Simulation summary

Compound & Space group & Theory & Result \\
\hline
AcAlTeO6 & No. 163 & r²SCAN & electron density of states mass 0.53 m_e; effective density of conduction states at 300 K 9.6e+18 per cm³; distance to the next conduction band 0.49 eV; hole mass 3.1 m_e; hole density of states mass 12 m_e; effective density of valence states at 300 K 1.1e+21 per cm³ \\
Rb2TiCl5F & No. 107 & r2SCAN+rVV10 shifted to the HSE06 gap & onset of direct absorption at 1 per μm 3.61 eV; calculated onset above band gap 0.19 eV; onset of direct absorption at 10 per μm 3.84 eV; direct absorption at 589 nm 0.00 per μm; efficiency of an ideal solar cell 0.5 μm thick by direct absorption 0.9 % \\
Ca2PbSnTe4 & I4/mmm & r2SCAN+rVV10 shifted to the HSE06 gap & refractive index at long wavelengths 4.05; electronic permittivity 16.4; refractive index at 589 nm 4.78; birefringence at long wavelengths 0.242; birefringence at 589 nm 0.613; onset of direct absorption at 1 per μm 0.87 eV \\
C6H10Ba2O12S2 & No. 11 & r2SCAN+rVV10 & distance to the next valence band 0.00 eV \\
CaAg12 & I4/mmm & r²SCAN & electrons per atom (filled shells, Ag 4d) 9.9; band centre from the Fermi level (filled shells, Ag 4d) -4.78 eV \\
CaMg14Zr & No. 123 & r²SCAN & electrons per atom (filled shells, Zr 4d) 4.0; band centre from the Fermi level (filled shells, Zr 4d) -1.11 eV \\
C18H17ClFNOS & No. 4 & r2SCAN+rVV10 & mean Bader basin volume (F) 16.6 Å³ \\
Ca4Ga2Sn5 & No. 10 & r²SCAN & interband ε2 (0.5 eV) 49; interband ε2 (0.75 eV) 34; interband ε2 (1 eV) 25; interband ε2 (1.25 eV) 24; interband ε2 (1.5 eV) 21; interband ε2 (2 eV) 21 \\
Y2ScHfAs4 & No. 10 & r²SCAN & plasma frequency 4.04 eV; rms Fermi velocity 8.00 ×10⁵ m/s; resistivity times mean free path 24.3 ×10⁻¹⁶ Ω m²; lowest plasma frequency 3.98 eV; highest plasma frequency 4.11 eV; resistivity times mean free path along best axis 23.6 ×10⁻¹⁶ Ω m² \\
C26H20MnN10O4S2 & No. 2 & r2SCAN+rVV10 & other spins edge below the valence band top 1.35 eV; other spins edge above the conduction band bottom 0.01 eV \\
Sr3Rh4Al12 & P63/mmc & r²SCAN & formation energy -0.69 eV per atom \\
YGe2 & No. 65 & r²SCAN & resistivity times mean free path along worst axis 34.8 ×10⁻¹⁶ Ω m² \\
Ni6Cu5As & No. 71 & r²SCAN & states at the Fermi level per eV per atom of its element (Ni 3d) 0.55; states at the Fermi level per eV per atom of its element (Cu 3d) 0.16; states at the Fermi level per eV per atom of its element (As 4s) 0.052; states at the Fermi level per eV per atom of its element (As 4p) 0.25 \\
Gd5O4(TeO3)2Br3 & No. 12 & r²SCAN & Neel temperature 3.3 K; mean field temperature 10 K; Curie Weiss temperature -15 K; magnon bandwidth 0.78 meV; fastest magnon speed 0.13 km/s; slowest magnon speed 0.08 km/s \\
YbNi2H6 & No. 191 & r²SCAN & nearest neighbours (Ni–H) 1.61 Å; nearest neighbours (Yb–H) 2.42 Å \\
Cs2Se3 & No. 36 & GW (G0W0 from r2SCAN) & calculated least direct gap 2.34 eV; quasiparticle weight at valence top 0.74; quasiparticle weight at conduction bottom 0.77; calculated band gap with spin-orbit coupling 2.26 eV; calculated least direct gap with spin-orbit coupling 2.32 eV \\